Compound; Symmetry; System; Theory; Remark; ²⁹Si isotropic hyperfine coupling constant [MHz]; b(²⁹Si) (A∥ = a + 2b) [MHz]
diamond cubic Si; -; Ni_Si defect, charge -1, spin 1/2, about Cs symmetry, nucleus: Si with 1 Ni at 2.24 Å and 3 Si at 2.30 to 2.38 Å, 2.24 Å from the atom with the most spin; DD-PBE0 on HSE06 geometries; "not the lowest state that a search found; the ground state is unsure; the isotropic part lacks core polarization"; 10.6; 0.64
4H-SiC; P63mc; F on C's site next to interstitial N, 4H polytype, charge +1, spin 1/2, on the hexagonal site of C, about Cs symmetry, nucleus: Si with 4 C at 1.88 to 1.90 Å, 3.02 Å from the atom with the most spin, mean of 2 alike; r2SCAN on HSE06 geometries; "a lower, rearranged state exists; the isotropic part lacks core polarization"; -2.25; -0.87